{"formula": "ZrGa₂", "sg": "#65", "case": "(0 1 0) slab, 12.8 Å thick layer", "xc": "r2SCAN", "electron work function [eV]": 3.92}
{"formula": "SrAgAl2Si", "sg": "Imm2", "case": "(010) surface, 8.8 Å film", "xc": "r²SCAN+SOC", "electron work function [eV]": 3.67}
{"formula": "ScZrIn", "sg": "P63/mmc", "case": "(10-10) surface, 17.3 Å film", "xc": "PBEsol", "electron work function [eV]": 3.67}
{"formula": "TiNb2Mo3", "sg": "Amm2", "case": "(010) surface, 6.8 Å film", "xc": "r2SCAN", "electron work function [eV]": 4.68}
{"formula": "Sc3CuAl2", "sg": "P4/mmm", "case": "(101) surface, 9.2 Å film", "xc": "HISS", "electron work function [eV]": 3.70}
{"formula": "TiVMoCo", "sg": "#216", "case": "(1 1 0) slab, 10.5 Å thick layer", "xc": "HISS", "electron work function [eV]": 4.66}
{"formula": "PdSn", "sg": "P63/mmc", "case": "(10-10) surface, 3.5 Å film", "xc": "N12", "electron work function [eV]": 4.14}
{"formula": "Ta₃In", "sg": "#123", "case": "(1 1 0) slab, 9.6 Å thick layer", "xc": "r2SCAN", "electron work function [eV]": 4.82}
{"formula": "TiTaMnIr", "case": "(110) film, about 9 Å thick, with Pt for the outermost Ir", "xc": "r2SCAN", "electron work function [eV]": 4.54}
{"formula": "MgCuAs", "sg": "P63mc", "case": "(10-10) surface, 14.2 Å film", "xc": "BEEF-vdW", "electron work function [eV]": 4.70}
{"formula": "dinickel silicide", "sg": "#225", "case": "(1 1 1) slab, 12.1 Å thick layer", "expt.": "Ni2Si (Pnma): work function = 4.94 eV", "xc": "vdW-DF3-opt1", "electron work function [eV]": 4.78}
{"formula": "ZrPd₅In₄", "sg": "#123", "case": "(1 1 0) slab, 7.1 Å thick layer", "xc": "HSE06", "electron work function [eV]": 4.36}
{"formula": "CuBi", "case": "In_Bi (11-fold site) in a sheet, 1 in every 16 substituted", "xc": "r²SCAN+SOC", "remark": "doubtful", "electron work function [eV]": 3.86}
{"formula": "BaLaPd₂Ga₂", "sg": "#164", "case": "(112̄0) slab, 4.5 Å thick layer", "xc": "HSE06", "electron work function [eV]": 3.15}
{"formula": "Co2AsTe2", "sg": "P63/mmc", "case": "sheet, 1 layer", "xc": "LDA", "electron work function [eV]": 4.80}
{"formula": "Hf2TaNi", "sg": "P4/mmm", "case": "(110) surface, 13.2 Å film", "xc": "PBEsol", "electron work function [eV]": 4.15}
{"formula": "YNiAl₂", "sg": "#65", "case": "(1 0 0) slab, 10.4 Å thick layer", "xc": "HSE06", "electron work function [eV]": 4.23}
{"formula": "ZrIr₄Sn₆", "sg": "#121", "case": "(0 0 1) slab, 14.4 Å thick layer", "xc": "SOGGA", "electron work function [eV]": 4.55}
{"formula": "CaMgBi", "case": "(100) film, about 9 Å thick (on the ordered crystal's own axes), with Sr for the outermost Ca", "xc": "rMS-RPBEl", "electron work function [eV]": 3.33}
{"formula": "Mg₆InBi₅", "sg": "#2", "case": "(0 1 0) slab, 13.1 Å thick layer", "xc": "PBEsol", "electron work function [eV]": 4.12}
{"formula": "Ti₂V₃Si₄", "sg": "#14", "case": "(0 1 0) slab, 6.4 Å thick layer", "xc": "r2SCAN", "electron work function [eV]": 3.84}
{"formula": "Pd6Ag2B", "sg": "Fm-3m", "case": "(111) surface, 18.5 Å film", "xc": "PBEsol", "electron work function [eV]": 5.06}
{"formula": "HfTaSi", "case": "(001)-oriented slab, ca. 7 Å thick, in the ordered crystal's own setting", "xc": "TM", "electron work function [eV]": 3.30}
{"formula": "Mg4Pt2GaGe", "case": "(11-20) film, about 11 Å thick (on the ordered crystal's own axes), with Cd for the outermost Mg", "xc": "r2SCAN", "electron work function [eV]": 4.45}
{"formula": "TiRhSi", "case": "(100)-oriented slab, t ≈ 12 Å, outermost Ti atoms replaced with Nb", "xc": "HSE06", "electron work function [eV]": 3.37}
{"formula": "Nb₂Pd", "sg": "#140", "case": "(1 0 1) slab, 9.9 Å thick layer", "xc": "BEEF-vdW", "electron work function [eV]": 4.35}
{"formula": "CoTeI", "case": "Te_I (q = 0) in a sheet, 36-site supercell", "xc": "HSE06", "remark": "doubtful", "electron work function [eV]": 5.85}
{"formula": "IrSnSe", "sg": "#14", "case": "(0 0 1) slab, 8.9 Å thick layer", "xc": "PBEsol", "electron work function [eV]": 4.75}
{"formula": "Y₃Se₂S₂", "sg": "#12", "case": "(0 0 1) slab, 6.8 Å thick layer", "xc": "PBEsol", "electron work function [eV]": 3.98}
{"formula": "MgGa₅", "sg": "#12", "case": "(1 0 0) slab, 9.1 Å thick layer", "xc": "r2SCAN", "electron work function [eV]": 4.13}
{"formula": "Ca₃Ga₄Si₂", "sg": "#12", "case": "(0 0 1) slab, 16.5 Å thick layer", "xc": "HSE06", "electron work function [eV]": 3.78}
{"formula": "Y₂SbTe", "sg": "#123", "case": "(1 1 0) slab, 18.3 Å thick layer", "xc": "LDA", "remark": "doubtful", "electron work function [eV]": 3.60}